{"formula": "Sr2CaO3", "sg": "P-3m1", "case": "-0.5% biaxial strain in the (0001) plane", "xc": "rSCAN", "mean atomic volume [Å³ per atom]": 15.9}
{"formula": "Ca-Pd-Pt-Ag compound CaPd2Pt2Ag", "sg": "No. 44", "xc": "SevenNet-0 (machine-learned potential)", "mean atomic volume [Å³ per atom]": 18.2}